Computed values

crystal & system & functional & remark & 2D electron density lost by the bottom layer to the top layer [×10¹² cm⁻²] \\
\hline
bilayer of H-MoSeTe (Se-Mo-Te from the bottom) on H-MoSeTe (Te-Mo-Se from the bottom) in AbA BcB stacking & sites lettered from the bottom, anions in capitals & r²SCAN+rVV10 & not checked against measurements & 2.16 \\
SWSe/SeWS bilayer of Janus WSSe in the AbA BcB configuration & under a vertical pressure of 2 GPa, sites lettered from the bottom, anions in capitals & r²SCAN+rVV10 & not checked against measurements & 1.81 \\